Compound  Space group  Case  Theory  Result
Cu3Sn  P63/mmc  +3% shear strain between [0001] and [11-20]  DFT-PBEsol  energy relative to the unstrained cell 2.668 meV/atom; shear stress 1.979 GPa
MnCo4Ga3  Pmmm  +2.4% biaxial strain in the (100) plane  PET-OMat-S (machine-learned potential)  energy relative to the unstrained cell 7.400 meV/atom; mean in-plane stress, positive in tension 4.246 GPa
demicheleite-(Br) (BiSBr)  Pnma  +1.2% biaxial strain in the (010) plane  PET-MAD-S 1.6+D3(BJ) (machine-learned potential)  energy relative to the unstrained cell 0.949 meV/atom; mean in-plane stress, positive in tension 0.462 GPa
TaTiMoPd  P4mm  +3% shear strain between [100] and [001]  EAM (force field)  energy relative to the unstrained cell 4.365 meV/atom; shear stress 2.749 GPa
3R-copper indium oxide  -  shear strain of +2.25% between the [0001] and [11-20] directions  PBEsol+D3  energy relative to the unstrained cell 0.218 meV/atom; shear stress 0.236 GPa
HfTi₃Se₈  C2/m  (001) in-plane biaxial strain of +1.5%, no out-of-plane cell relaxation  DFT-r2SCAN  energy relative to the unstrained cell 3.442 meV/atom; mean in-plane stress, positive in tension 1.801 GPa
CaRuO4  I41/amd  -2% biaxial strain in the (001) plane  MACE-MPA-0 (machine-learned potential)  energy relative to the unstrained cell 4.462 meV/atom; mean in-plane stress, positive in tension -2.447 GPa
TiPtGe  P4/nmm  +0.75% biaxial strain in the (001) plane  PET-OMAD-S (machine-learned potential)  energy relative to the unstrained cell 0.971 meV/atom; mean in-plane stress, positive in tension 1.173 GPa
RbY₂TlSe₄  P-6m2  under biaxial strain of -1% in the (11-20) plane  SG4  energy relative to the unstrained cell 1.498 meV/atom; mean in-plane stress, positive in tension -0.799 GPa
CuHg₂InS₄  Cm  under biaxial strain of -2.4% in the (100) plane  vdW-DF-C09  energy relative to the unstrained cell 7.665 meV/atom; mean in-plane stress, positive in tension -2.317 GPa
Ta2IrNi8  C2/m  +0.75% biaxial strain in the (001) plane  PET-OMat-S (machine-learned potential)  energy relative to the unstrained cell 1.513 meV/atom; mean in-plane stress, positive in tension 2.603 GPa
SnGa₄S₇  Pc  under biaxial strain of -2% in the (001) plane  MACE-MPA-0 (machine-learned potential)  energy relative to the unstrained cell 4.812 meV/atom; mean in-plane stress, positive in tension -1.621 GPa